Relaxed structures from a DFT study of Ga on As's site near the interface of Al2O3 on In0.5Ga0.5As(110)

They can include metastable forms and reference structures, such as a clean host or a free molecule. Learned potentials proposed many of the starting structures, and made any amorphous part.

A periodic cell (Al120As107Ga61H8In48O180), relaxed in HSE06:
524
Lattice="11.849 12.4576 0 -11.849 12.4576 0 0.4713 -0.3127 30.4117" pbc="T T T"
As 1.618 4.119 0.199
As 1.614 8.219 0.202
As -4.494 8.256 0.18
As 7.35 8.259 0.185
As 1.629 16.574 0.161
As 1.615 20.68 0.2
As -10.232 12.427 0.327
As 1.613 12.421 0.324
As -4.042 16.6 0.441
As 7.813 16.599 0.438
Ga 3.076 6.173 0.511
Ga 3.08 18.633 0.495
Ga -2.952 6.453 0.665
Ga -2.913 10.028 0.72
Ga 8.936 10.029 0.722
Ga -2.782 14.366 0.651
Ga 9.074 14.369 0.65
Ga -2.956 18.913 0.667
As -4.109 12.28 0.836
As 7.746 12.282 0.831
Ga -9.135 10.287 0.855
Ga 2.712 10.283 0.857
Ga -9.12 14.541 0.913
Ga 2.732 14.536 0.889
H -3.291 12.292 2.113
H 8.564 12.294 2.109
In 0.211 4.114 2.418
In 0.208 16.571 2.37
In 0.263 20.662 2.447
In -5.795 8.194 2.469
In 0.261 8.205 2.451
In 6.051 8.191 2.475
In -11.695 12.342 2.511
In 0.151 12.342 2.507
In -5.746 16.604 2.506
In 6.106 16.602 2.5
As -1.371 2.014 2.646
As 4.427 6.147 2.599
As -1.42 6.186 2.57
As -7.449 10.238 2.633
As -1.415 10.226 2.647
As 4.4 10.237 2.633
As -1.372 14.473 2.642
As 4.452 14.551 2.628
As -1.419 18.643 2.566
As 4.433 18.605 2.582
As -1.412 22.682 2.646
In -6.017 12.38 2.706
In 5.838 12.375 2.698
As -7.402 14.557 2.654
As 1.668 4.086 4.647
Ga -2.83 6.151 4.64
As -4.238 8.207 4.595
As 1.721 8.182 4.628
As 7.608 8.206 4.6
As -10.139 12.37 4.638
As 1.709 12.361 4.633
As -4.207 16.529 4.627
As 1.678 16.541 4.582
As 7.644 16.528 4.622
Ga -2.832 18.61 4.639
As 1.726 20.645 4.624
Ga 3.111 6.114 4.681
Ga -8.796 10.277 4.718
Ga -2.876 10.28 4.663
Ga 3.053 10.267 4.717
Ga 8.977 10.277 4.661
As -4.273 12.37 4.685
As 7.586 12.367 4.675
Ga -2.865 14.44 4.661
Ga 8.991 14.443 4.663
Ga -8.801 14.482 4.728
Ga 3.049 14.472 4.697
Ga 3.113 18.576 4.659
As -1.494 1.972 6.738
As -1.497 6.124 6.724
In -5.828 8.201 6.688
In 0.092 8.198 6.676
In 6.03 8.18 6.707
As -1.496 10.285 6.71
In 0.105 12.356 6.704
As -1.497 14.424 6.73
In -5.804 16.504 6.721
In 0.095 16.504 6.672
In 6.039 16.502 6.709
As -1.493 18.581 6.719
As 4.443 18.572 6.73
In 0.096 20.657 6.67
As -1.485 22.747 6.704
In 0.111 24.822 6.713
In 0.107 4.052 6.774
As 4.433 6.105 6.756
As -7.411 10.286 6.757
As 4.44 10.264 6.754
In -5.834 12.377 6.797
In 6.014 12.353 6.772
As 4.425 14.436 6.757
As -7.437 14.453 6.797
Ga -2.889 6.123 8.777
Ga 3.038 6.092 8.811
As -4.239 8.203 8.767
As 1.676 8.179 8.759
As 7.651 8.194 8.768
Ga -8.802 10.266 8.811
Ga -2.863 10.274 8.776
Ga 3.046 10.251 8.806
Ga 9.002 10.274 8.768
As -10.168 12.348 8.809
As 1.681 12.335 8.797
As 7.608 12.333 8.833
Ga -2.855 14.415 8.819
Ga 3.032 14.422 8.819
Ga 8.971 14.4 8.802
As -4.225 16.483 8.812
As 1.661 16.492 8.781
As 7.619 16.484 8.797
Ga -2.857 18.561 8.8
Ga 3.04 18.563 8.769
As 1.679 20.647 8.755
As 1.619 4.04 8.948
As -4.23 12.349 8.856
Ga -8.825 14.442 8.876
As 4.479 6.127 10.805
In -5.832 8.172 10.845
In 0.094 8.181 10.845
In 6.056 8.187 10.84
As 4.446 10.247 10.847
As -1.513 10.259 10.841
As 4.44 18.548 10.802
In 0.093 20.639 10.837
As -1.504 22.724 10.839
As -1.559 1.913 10.897
As -1.556 6.131 10.856
As -7.405 10.252 10.855
In 0.102 12.329 10.89
In 5.991 12.343 10.898
In 11.959 12.339 10.906
In -5.852 12.357 10.926
As -7.469 14.402 10.949
As -1.51 14.397 10.911
As 4.397 14.406 10.895
In -5.854 16.457 10.875
In 0.093 16.466 10.891
In 6.006 16.459 10.864
As -1.496 18.549 10.88
In -0.044 4.027 11.123
Ga 1.944 4.001 12.829
Ga -2.969 10.279 12.843
Ga 8.886 10.272 12.838
Ga -2.97 6.075 12.884
Ga 3.113 6.12 12.862
As 1.762 8.206 12.861
Ga -8.71 10.184 12.95
Ga 3.136 10.263 12.941
Ga 8.888 14.343 12.944
As 1.732 16.466 12.948
Ga -2.924 18.503 12.917
Ga 3.095 18.525 12.856
As 1.73 20.593 12.879
As 7.598 8.148 12.951
As -4.296 8.162 12.96
As -10.082 12.23 12.954
As -4.322 12.339 13.045
As 1.737 12.306 12.955
As 7.487 12.313 13.036
Ga -2.904 14.377 12.985
Ga 3.084 14.388 13.011
As -4.295 16.446 12.984
As 7.542 16.447 12.988
Ga -8.774 14.33 13.14
In 0.007 8.176 14.773
As -1.584 10.208 14.83
In -0.036 20.596 14.797
As -1.591 22.657 14.832
As -1.542 6.076 14.906
In 0.022 12.247 14.921
In 11.911 12.19 14.909
As -1.515 18.468 14.946
As -1.448 1.834 14.957
As 4.424 6.127 14.957
As -7.344 10.243 15.047
As 4.502 10.248 15.043
As -1.392 14.4 14.975
In 0.168 16.465 15.037
As 4.355 18.526 14.976
In -0.056 3.962 15.085
In -5.858 8.108 15.075
In 6.048 8.146 15.073
As 4.438 14.378 15.149
In -5.868 16.471 15.109
In 5.987 16.46 15.125
As -7.322 14.322 15.185
In -5.616 12.313 15.385
In 6.164 12.348 15.353
Ga 2.607 6.334 16.602
Ga 2.55 18.774 16.66
Ga -9.082 9.919 16.761
Ga 2.762 9.919 16.756
Ga -2.872 10.221 16.923
Ga 8.964 10.226 16.919
Ga -2.865 5.991 17.021
As -10.158 12.207 16.969
As 1.679 12.201 16.97
Ga -8.98 14.373 16.993
Ga 2.816 14.392 17.025
As 7.92 16.238 16.975
As -3.958 16.263 16.969
Ga -2.851 18.449 17.022
As 1.088 8.16 17.055
As 1.073 20.642 17.069
As 1.517 4.133 17.184
As -4.263 8.047 17.187
As 7.609 8.054 17.196
Ga -2.302 14.227 17.27
Ga 9.613 14.19 17.348
As 1.466 16.592 17.323
As 7.828 12.387 17.42
As -3.991 12.372 17.46
O 3.538 6.641 18.248
H -8.36 9.482 18.215
H 3.486 9.466 18.212
O -1.472 9.969 18.295
H -4.722 16.327 18.274
H 7.151 16.343 18.275
O 3.545 19.111 18.255
O -1.477 22.471 18.294
O -1.027 2.844 18.464
O -1.119 15.252 18.457
O -1.896 5.545 18.849
O -1.894 17.992 18.842
O -8.438 13.929 18.904
O 3.408 13.918 18.912
O -1.341 12.915 19.038
O 10.5 12.971 19.005
Al -0.525 4.461 19.115
O -6.864 16.568 19.117
O 4.974 16.569 19.12
Al -0.554 16.856 19.06
Al -0.822 11.328 19.207
Al 11.016 11.37 19.209
Al -9.723 12.612 19.311
Al 2.121 12.592 19.317
Al 3.832 5.372 19.395
Al 3.863 7.997 19.355
Al 3.81 17.826 19.399
Al 3.856 20.457 19.372
Al -4.786 8.478 19.636
Al 7.078 8.481 19.633
O -6.588 9.097 19.589
O 5.269 9.094 19.582
Al -2.09 9.121 19.74
O -3.769 9.9 19.691
O 8.087 9.908 19.696
Al -2.077 21.596 19.734
O 0.823 11.175 19.774
O 0.813 23.672 19.778
O -3.069 7.685 19.878
O -3.046 20.152 19.877
Al -0.664 1.847 19.965
Al -0.684 14.265 19.952
Al -7.826 15.199 19.97
Al 4.012 15.194 19.979
O -5.554 11.611 20.089
O 6.299 11.615 20.084
O 2.787 4.154 20.188
O -8.6 11.279 20.21
O 3.254 11.258 20.21
O 2.794 16.605 20.222
Al -2.839 18.514 20.248
O 1.123 1.392 20.27
Al -2.858 6.05 20.251
O 2.286 8.358 20.293
O 1.116 13.829 20.269
O 2.293 20.849 20.305
O 0.68 5.695 20.367
O 4.566 6.645 20.4
Al -6.941 10.638 20.386
Al 4.917 10.632 20.382
O -5.906 14.804 20.42
O 5.934 14.804 20.425
Al -5.602 16.524 20.369
Al 6.227 16.525 20.378
O 0.718 18.2 20.422
O 4.547 19.099 20.414
O -4.506 5.418 20.515
Al 1.934 10.091 20.533
O -4.493 17.882 20.512
Al 1.922 22.578 20.533
O -0.918 3.618 20.744
O -0.555 8.546 20.677
O -0.893 16.073 20.722
O -0.543 21.038 20.678
O -1.749 10.751 20.767
O 10.1 10.787 20.765
Al -3.733 11.235 20.758
Al 8.115 11.239 20.768
Al -5.518 13.181 20.774
Al 6.326 13.182 20.775
Al 0.796 7.399 20.852
Al 0.812 19.887 20.886
O -3.788 13.023 21.118
O 8.06 13.029 21.111
O -5.114 7.982 21.411
O 6.75 7.984 21.407
Al 1.668 4.646 21.466
Al 5.909 6.398 21.55
Al 1.666 17.117 21.482
Al -5.956 6.398 21.559
O -1.168 13.673 21.687
O 10.682 13.667 21.678
O 3.549 14.639 21.664
O -8.294 14.658 21.657
Al 1.871 1.822 21.795
Al 1.859 14.28 21.791
O -2.019 5.952 21.865
O -6.441 17.042 21.855
O 5.399 17.043 21.867
O -2.003 18.414 21.863
Al -0.631 9.966 21.97
Al -0.637 22.44 21.972
O -6.849 10.218 22.142
O 5.008 10.211 22.137
O -6.614 12.903 22.074
O 5.239 12.896 22.078
Al -1.635 4.228 22.245
O 1.228 9.969 22.151
Al -2.818 13.9 22.237
Al 9.031 13.898 22.235
Al -1.609 16.685 22.228
O 1.224 22.45 22.155
O -4.075 10.523 22.397
O 7.776 10.528 22.403
O 1.149 3.24 22.503
O 1.148 15.697 22.512
Al -5.365 9.282 22.565
Al 6.493 9.28 22.564
O -3.08 15.631 22.609
O 8.755 15.625 22.616
O 2.63 5.475 22.685
O 0.582 7.075 22.673
O 2.621 17.934 22.717
O 0.586 19.581 22.709
Al -1.202 7.176 22.984
O -10.418 12.995 22.956
O 1.428 12.995 22.961
Al -7.022 14.465 22.983
Al 4.817 14.457 22.989
Al -1.201 19.643 22.992
O 5.176 6.648 23.128
Al -0.368 12.905 23.056
Al 11.485 12.907 23.052
O 5.172 19.105 23.14
O -1.392 8.903 23.184
O -1.407 21.373 23.18
Al 4.326 5.072 23.304
O -0.78 11.264 23.291
O 11.064 11.271 23.298
Al -7.077 11.646 23.256
Al 4.771 11.637 23.255
Al 4.318 17.531 23.319
O -0.704 4.41 23.715
Al 1.98 9.695 23.723
O -2.886 12.926 23.714
O 8.957 12.927 23.713
O -0.7 16.874 23.715
Al 1.976 22.16 23.724
O 2.894 8.209 23.831
O 2.898 20.68 23.845
Al 1.972 6.647 23.892
Al -3.875 11.422 23.95
O -5.386 14.464 23.873
O 6.452 14.455 23.882
Al 1.969 19.119 23.91
Al 7.97 11.425 23.959
O -7.558 15.915 24.02
O 4.287 15.912 24.027
O 3.217 10.928 24.139
O -8.643 10.95 24.141
Al -4.231 15.791 24.106
Al 7.605 15.781 24.114
O 6.16 8.749 24.187
O -5.692 8.754 24.19
O -5.573 11.734 24.191
O 6.27 11.726 24.196
O -7.748 13.237 24.155
O 4.095 13.225 24.157
Al 0.48 3.025 24.286
Al 0.481 15.487 24.291
O -0.655 1.592 24.354
Al 4.535 7.68 24.387
O -0.652 14.048 24.362
Al 4.535 20.14 24.399
Al -9.489 13.047 24.484
Al 2.354 13.059 24.488
O -1.71 6.733 24.608
Al -1.113 10.067 24.593
O -4.91 17.238 24.647
O -1.709 19.198 24.614
Al -1.118 22.527 24.596
O 6.934 17.233 24.653
O 2.076 2.27 24.94
O 3.608 6.05 24.884
O 0.712 9.716 24.914
O -2.964 10.311 24.95
O 3.611 18.516 24.902
O 0.708 22.179 24.916
O 8.882 10.313 24.955
O 2.075 14.733 24.953
Al -2.322 13.774 25.225
Al 9.525 13.772 25.224
Al -0.6 5.364 25.251
Al -5.82 13.177 25.262
Al 6.017 13.167 25.268
O -3.013 15.407 25.348
O 8.832 15.403 25.349
Al -0.599 17.825 25.255
O 0.919 6.424 25.373
O 0.919 18.887 25.388
Al -8.14 15.28 25.553
Al 3.706 15.288 25.565
O 0.256 3.868 25.845
Al -5.284 8.521 25.905
Al 6.562 8.52 25.903
O 0.255 16.329 25.851
Al -8.521 11.068 25.985
Al 3.329 11.064 25.977
O -9.787 12.3 26.044
O 2.062 12.295 26.04
O -4.115 12.967 25.952
O 7.73 12.96 25.952
O -4.309 7.028 26.069
Al -2.56 7.053 26.142
O -7.017 8.195 26.121
O 4.827 8.193 26.11
O -4.31 19.486 26.071
Al -2.561 19.512 26.146
O -6.909 11.488 26.3
O 4.937 11.494 26.305
O -6.827 14.29 26.326
O 5.017 14.29 26.33
Al -4.988 17.788 26.28
Al 6.86 17.788 26.284
O -1.063 10.338 26.368
O -1.066 22.796 26.372
Al 3.79 5.641 26.618
Al 3.792 18.104 26.633
O 3.004 4.016 26.717
O -1.631 5.673 26.747
O 3.002 16.479 26.729
O -1.637 18.13 26.75
O 2.53 9.743 26.822
Al 0.664 9.972 26.768
Al -2.851 10.121 26.775
Al 8.995 10.121 26.778
O 2.529 22.202 26.825
Al 0.662 22.431 26.77
O -4.697 9.839 26.913
O 7.148 9.838 26.912
O -1.747 13.904 26.874
O 10.106 13.904 26.87
O 5.378 5.465 27.056
Al 1.192 6.841 27.125
O 5.381 17.922 27.067
Al 1.192 19.303 27.137
Al 1.335 3.692 27.235
Al -2.855 15.531 27.153
Al 8.995 15.529 27.152
Al 1.332 16.153 27.246
O -2.385 8.391 27.269
O -2.389 20.85 27.274
O 2.908 6.991 27.413
O 2.909 19.453 27.426
Al 3.748 8.591 27.498
O -4.115 16.782 27.478
O 7.738 16.781 27.479
Al 3.749 21.054 27.505
O 0.313 8.297 27.575
O 0.311 20.759 27.581
Al -6.079 10.755 27.677
Al 5.767 10.754 27.678
Al -3.917 12.823 27.715
Al 7.927 12.82 27.715
O 0.955 2.005 27.817
Al -10.082 12.806 27.823
Al 1.765 12.805 27.819
O 0.951 14.459 27.815
O 0.76 5.292 27.935
O 0.755 17.754 27.943
O -2.763 11.492 27.964
O 0.506 11.484 27.954
O 9.083 11.492 27.966
O 0.505 23.944 27.956
Al -6.883 13.686 28.072
Al 4.964 13.685 28.075
Al -0.753 1.882 28.241
O -8.446 13.021 28.25
Al -0.756 14.339 28.243
O -1.436 3.532 28.306
Al -0.976 5.232 28.336
O -5.553 12.357 28.281
O 6.292 12.355 28.285
O 3.398 13.027 28.254
O -3.792 14.467 28.269
O 8.058 14.465 28.266
O -1.438 15.99 28.309
Al -0.981 17.691 28.338
O -7.091 9.601 28.466
O 4.757 9.593 28.461
Al -1.175 8.269 28.61
Al -1.178 20.729 28.613
Al -1.119 11.5 28.778
Al 10.728 11.501 28.779
Al -4.888 15.79 28.849
Al 6.963 15.789 28.849
O -6.408 15.045 29.006
O 5.444 15.043 29.009
O -1.332 6.621 29.337
O -1.337 19.081 29.34
O -1.27 9.829 29.477
O -1.152 13.186 29.495
O 10.7 13.188 29.494
O -1.271 22.288 29.48
H 4.618 18.328 29.749
H 4.614 5.859 29.765
